Task: estimate the r²SCAN+rVV10 result for Mo(CO)6 adsorbed on a full inhibitor layer of octylphosphonic acid (bound by OctPO3H2 → PC8H18O3* + ½ H2; 5.0 per nm²) on clean TiN (100) facet (surface cell area 1.78 nm²).
Answer: closest C···H contact, C of the molecule to H of an inhibitor 2.65 Å, height of the precursor's Mo relative to the undisturbed layer's topmost non-H atom 2.2 Å and total Bader charge of the adsorbed molecule -0.02 e

Q: What does r²SCAN+rVV10 give for Si(NCO)4 adsorbed on a full inhibitor layer of aniline (bound by aniline → C6H6N* + ½ H2; 5.4 per nm²), less one molecule per cell, on clean Cu(111) (surface cell area 1.48 nm²)?
A: The closest C···H contact, C of the molecule to H of an inhibitor is 2.69 Å, the height of the precursor's Si relative to the undisturbed layer's topmost non-H atom is 3.5 Å and the total Bader charge of the adsorbed molecule is -0.02 e.